PdRhZr4 [Cmmm] by r²SCAN -> elastic constant C44 58.9 GPa, elastic constant C55 51.4 GPa, elastic constant C66 60.8 GPa
BiNbSe [C2/m] by r²SCAN -> elastic constant C44 31.4 GPa, elastic constant C55 34.1 GPa, elastic constant C66 30.7 GPa, elastic constant C15 2.0 GPa, elastic constant C25 3.8 GPa, elastic constant C35 9.4 GPa
dimethyltellurium diiodide [C2/c] by r2SCAN+rVV10 -> elastic constant C46 -3.5 GPa
SnHfSr2O6 [P2_1/c] by r²SCAN -> elastic constant C11 281 GPa, elastic constant C12 114 GPa, elastic constant C13 111 GPa, elastic constant C22 282 GPa, elastic constant C23 95.3 GPa, elastic constant C33 294 GPa
Sr2PdSb2 [C2/m] by r2SCAN+rVV10 -> elastic constant C44 26.6 GPa, elastic constant C55 29.1 GPa, elastic constant C66 19.8 GPa, elastic constant C15 -12.1 GPa, elastic constant C25 -0.8 GPa, elastic constant C35 -17.3 GPa
MnCN2 [R-3m] by r²SCAN -> elastic constant C11 137 GPa, elastic constant C12 52.2 GPa, elastic constant C13 74.9 GPa, elastic constant C33 344 GPa, elastic constant C44 13.3 GPa, elastic constant C14 -4.1 GPa
Sn3InBa [Cmcm] by r²SCAN -> elastic constant C44 17.0 GPa, elastic constant C55 10.7 GPa, elastic constant C66 13.0 GPa
CuC10N2H8Cl4 [P-1] by r2SCAN+rVV10 -> elastic constant C44 10.7 GPa, elastic constant C55 6.2 GPa, elastic constant C66 6.1 GPa, elastic constant C14 -1.1 GPa, elastic constant C15 -0.3 GPa, elastic constant C16 -0.7 GPa
Cu3Pd2 [C2/m] by r²SCAN -> elastic constant C44 73.5 GPa, elastic constant C55 44.8 GPa, elastic constant C66 77.9 GPa, elastic constant C15 30.4 GPa, elastic constant C25 -4.2 GPa, elastic constant C35 -21.1 GPa
Y2AsO [R-3m] by r²SCAN -> elastic constant C11 169 GPa, elastic constant C12 78.3 GPa, elastic constant C13 69.8 GPa, elastic constant C33 178 GPa, elastic constant C44 80.0 GPa, elastic constant C14 -4.4 GPa
C15H11ClO [P-1] by r2SCAN+rVV10 -> elastic constant C45 1.5 GPa, elastic constant C46 -0.3 GPa, elastic constant C56 0.7 GPa
GaFeGe [Fddd] by r²SCAN -> elastic constant C44 42.8 GPa, elastic constant C55 69.0 GPa, elastic constant C66 67.5 GPa